Simulation summary

rev-vdW-DF2 run on RhCl(PF₃)₂(a) + BH₂(a) → Rh(PF₃)₂(a) + BH₂Cl(a) on a Rh(111) surface (remark: this method missed its lab check; further bonds break past the saddle) finished: activation barrier from the separately adsorbed reactants = 0.46 eV
r2SCAN+rVV10 run on single Ni atom on freestanding pristine monolayer 1T-ZrS₂ (remark: not checked against measurements) finished: barrier to pass through the sheet from where it lands = 2.54 eV
DFT-r2SCAN run on InGaZnO₄ in the amorphous phase, Zn atom (bonded to 5 O; 3.69 Å from the defect) at interstitial H (charge -1; as H on metal; nearest metals In at 1.9 Å, Ga at 2.0 Å, Zn at 2.6 Å, Ga at 3.1 Å and Zn at 3.4 Å) (remark: not checked against measurements; a learned potential made the glass; usually not the lowest form at this charge; without the cell's charged background, about 0.2 eV higher per unit of positive charge; with the core hole its sign may differ) finished: initial-state Zn 1s binding-energy shift (relative to its element's mean in the defect-free film) = 0.01 eV, initial-state Zn 1s binding-energy shift (relative to the same atom without the defect) = -0.07 eV
PBE0-D3(BJ)//ωB97X-D3(BJ) run on gas-phase ion-pair formation e⁻ + PH(OMe) → PH⁻ + OCH3⁺ (rearranged) + e⁻ (remark: not checked against measurements) finished: thermochemical threshold energy at 0 K = 9.61 eV
r2SCAN ΔSCF run on wurtzite AlN [P63mc], O on N's site next to a vacancy of N, charge -2, atom: Al with 2 N at 2.09 to 2.11 Å, 3 Al at 2.53 to 2.54 Å and 1 O at 2.59 Å, 1.3 Å from the defect (remark: such values missed their lab check, which had only other elements) finished: core-level Al 2p binding-energy shift (relative to the perfect crystal) = -2.62 eV, initial-state part of the Al 2p shift (relative to the perfect crystal) = -1.73 eV, final-state (screening) part of the Al 2p shift (relative to the perfect crystal) = -0.89 eV
PBEsol + transition-state theory with r2SCAN vibrations run on Al [#225], V_Al–V_Al divacancy (remark: the same calculation in r2SCAN missed its lab check on diffusion in compounds, but not in pure metals) finished: log10 of the defect's own diffusion coefficient in cm²/s at 300 °C = -5.6
scalar-relativistic PBE0 run on pair of neutral Cr and Lu atoms in vacuum, lowest-energy state found, with respect to the isolated atoms (remark: not checked against measurements) finished: interaction energy (1.3 Å apart) = 28.21 eV, interaction energy (1.4 Å apart) = 17.44 eV, interaction energy (1.5 Å apart) = 10.65 eV, interaction energy (1.6 Å apart) = 6.394 eV, interaction energy (1.8 Å apart) = 2.397 eV, interaction energy (2 Å apart) = 1.006 eV
harmonic transition-state theory on optB88-vdW//rev-vdW-DF2 run on the reaction CH2C(C)CH* → CH2CC* + CH* on Al-terminated RuAl(100) precovered with 1.9 tmm per nm², 1.07 nm² cell, tmm: trimethylenemethane (remark: the same calculation in rev-vdW-DF2 missed its lab check on clean surfaces' barriers; the barrier may be far too high, as the path may not begin at the reactant's lowest pose) finished: log10 of the forward rate constant in s⁻¹ (200 °C) = -1.5, log10 of the forward rate constant in s⁻¹ (300 °C) = 1.2, log10 of the forward rate constant in s⁻¹ (400 °C) = 3.0, log10 of the backward rate constant in s⁻¹ (300 °C, per site at unit coverages) = 0.9